Calculated properties

CoCuGe in P4/nmm, no. 129 | DFT (r2SCAN) | magnitude of e²qQ/h at the Cu site 16.3 MHz | highest-frequency Cu NQR line 8.15 MHz | Ge-site Vzz -4.70 ×10²¹ V/m² | (Vxx − Vyy)/Vzz at the Ge site 0.00 | magnitude of e²qQ/h at the Ge site 22.3 MHz | highest-frequency Ge NQR line 3.71 MHz
Cs₂LiCoO₄ in Fddd, no. 70 | r2SCAN+U | magnitude of e²qQ/h at the Li site 0.117 MHz | highest-frequency Li NQR line 0.063 MHz | Co-site Vzz -0.88 ×10²¹ V/m² | (Vxx − Vyy)/Vzz at the Co site 0.37 | magnitude of e²qQ/h at the Co site 8.93 MHz | highest-frequency Co NQR line 1.89 MHz